Computed values

Crystal, Method, Remark, Single-path rate of terrace migration by hopping at 250 °C [s⁻¹], Single-path rate of terrace migration by hopping at 400 °C [s⁻¹]
isolated Mn adatom at the B-type step (triangular microfacet) on Rh(111), transition-state theory on r2SCAN+rVV10 with PBEsol's prefactor, "this method missed its lab check on barriers; the slab's magnetism may be an artefact; only a scale, as the barrier is under 3 kT", 1.5e+11, 2.8e+11